According to HSE06, a Cu–In defect pair (Cu_Zn–In_Zn) in wurtzite zinc oxide (in its lowest form at each charge) (remark: a doubtful electronic state; it may have changed its form; not checked against measurements) has a strain-induced shift in formation energy under -2% in-plane biaxial strain on (001), q = +1, EF = E_VBM of 193 meV.